First-principles data

orthorhombic AgAl intermetallic in Pmmn, (010)-plane biaxial strain: +1.2%
functional: r2SCAN meta-GGA
DOS at E_F: 0.226 states/eV per atom

hexagonal manganese sulfide in P63/mmc, sheared by +1.12% between the [1-100] and [0001] axes
functional: DFT (PBEsol)
DOS at E_F: 0.041 states/eV per atom
maximum spin magnetic moment on a single atom: 3.893 μ_B
lab value: unstrained MnS (α, Fm-3m): ordered moment = 5 μB (for Mn, 4.2 K)

ThCr2Si2-type BaNi2As2
functional: DFT (PBEsol)
DOS at E_F: 0.780 states/eV per atom

aluminum, (110)-plane biaxial strain: -3.6%
functional: DFT (PBE)
DOS at E_F: 0.389 states/eV per atom
average v_F: 14.70 10⁵ m/s
average of the two in-plane principal stresses (tension taken as positive): -4.607 GPa